Computed values

When NaLuZr$_2$O$_6$ (Fm$\bar{3}$m) is calculated with PBE, the computed band gap is 2.20 eV.

As measured, NaNbO3 (Pbcm) has a band gap of 3.26 eV. When rhombohedral sodium metaniobate (R3c) is calculated with HSE06@PBE, the computed band gap is 4.69 eV.

We ran LDA+U on Ge$_2$VBiS$_5$ (P3m1) (under 6 GPa) (remark: doubtful: so small a gap may close between the k-points) and found that its computed band gap is 0.09 eV.

We ran PBE on ordered Hf$_{0.5}$Zr$_{0.5}$Mo$_2$N$_3$ (P3m1) (+1.6% biaxial strain parallel to (0001)) and found that its computed band gap is 0.00 eV.

When PbAl$_2$ZrO$_6$ (R32) (under 4.5 GPa) is calculated with GLLB-SC, the computed band gap is 3.80 eV.

As measured, BC2N (phase not stated) at ambient pressure has a band gap of 2.0 eV. When BC$_2$N (P222$_1$) (under 4 GPa) is calculated with HSE06@PBE, the computed band gap is 3.37 eV.

We ran PBEsol on MnNiP (P$\bar{6}$2m) and found that its computed band gap is 0.00 eV.

When Hf$_2$ZrO$_6$ (Immm) is calculated with HSE06@PBE, the computed band gap is 5.46 eV.